Simulation summary

According to HSEsol, AgBrCl (C2/m) has a formation energy of -0.37 eV per atom.